1. amorphous InGaZnO4, In atom (bonded to 5 O and 1 H; to 6 O without the defect; 2.08 Å from the defect) at an O vacancy holding one H (charge -1; as H on metal; the missing O was bonded to 3 In and 1 Zn; nearest metals Zn at 1.5 Å, Zn at 1.7 Å, Zn at 1.8 Å, Zn at 2.4 Å and Zn at 3.2 Å): LAK on r2SCAN geometries (remark: such values missed their lab check, which had only other elements; a learned potential made the glass; metals trap two of the electrons, and in HSE06 such forms are almost never as stable as charge +1; includes a lasting rearrangement of the glass) quadrupole coupling C_Q of ¹¹⁵In 142 MHz
2. a-In–Ga–Zn–O with cation ratio In:Ga:Zn = 3:1:2, In atom (bonded to 6 O at 2.11 to 2.32 Å), defect-free, quenched sample 5: r2SCAN with semicore states (remark: such values missed their lab check, which had only other elements; a learned potential made the glass) quadrupole coupling C_Q of ¹¹⁵In 138 MHz
3. amorphous In2O3, In atom (bonded to 5 O; 3.38 Å from the defect) at interstitial H (charge +1; as a hydroxyl; nearest metals In at 2.6 Å, In at 2.7 Å, In at 2.8 Å, In at 2.9 Å and In at 3.1 Å): LAK on r2SCAN geometries (remark: such values missed their lab check, which had only other elements; a learned potential made the glass) quadrupole coupling C_Q of ¹¹⁵In 129 MHz
4. amorphous ternary oxide containing indium and gallium in a mole ratio of 3 to 1, In atom (bonded to 5 O at 2.06 to 2.19 Å), defect-free, quenched sample 2: r2SCAN meta-GGA (remark: such values missed their lab check, which had only other elements; a learned potential made the glass) quadrupole coupling C_Q of ¹¹⁵In 198 MHz, field-gradient asymmetry η 0.62